{"compound": "kilchoanite (tricalcium disilicate)", "method": "r2SCAN", "K_0 [GPa]": 92}
{"compound": "Ge3As2P", "space_group": "C2/m", "system": "(20-1) surface", "method": "r²SCAN+rVV10", "surface energy γ [J/m^2]": 0.17}
{"compound": "monoclinic CuMgGaTe3 (copper magnesium gallium telluride)", "space_group": "Cm", "method": "r²SCAN+rVV10", "lattice contribution to the thermal conductivity at 300 K, maximized over direction (Boltzmann equation, r2SCAN functional) [W m⁻¹ K⁻¹]": 8.81}
{"compound": "tetragonal Ta2Au intermetallic", "space_group": "P42/mnm", "system": "(111) face", "method": "r2SCAN", "surface energy γ [J/m^2]": 2.50}
{"compound": "monoclinic SrLaNiRuO6", "space_group": "Pc", "method": "r2SCAN", "net spin moment [μB per atom]": 0.00}
{"compound": "rhombohedral Li3AgGe (lithium silver germanide)", "space_group": "R3m", "method": "r²SCAN+rVV10", "net spin moment [μB per atom]": 0.00}
{"compound": "rhombohedral Bi3AsTe6", "space_group": "R3m", "method": "optB86b-vdW", "net spin moment [μB per atom]": 0.00}
{"compound": "orthorhombic Zn2Sn2SbP3(001) slab", "space_group": "P2221", "method": "r2SCAN", "surface energy γ [J/m^2]": 0.61}
{"compound": "monoclinic Mg2Ag5Cd5 intermetallic", "space_group": "C2/m", "method": "r2SCAN", "formation enthalpy [eV per atom]": -0.10}
{"compound": "Li2Cu5Zn5", "space_group": "C2/m", "method": "r2SCAN", "resistivity ρ at 300 K [micro-ohm cm]": 5.8}
{"compound": "orthorhombic Ba3Pd6Pb5 intermetallic", "space_group": "Immm", "method": "PBEsol", "formation enthalpy [eV per atom]": -0.51}
{"compound": "tetragonal Ga2GeSe", "space_group": "I-42d", "method": "HSE06", "HSE06 minimum same-k energy spacing from the lowest conduction band to the next near the conduction band minimum (up to 5 eV) [eV]": 0.83}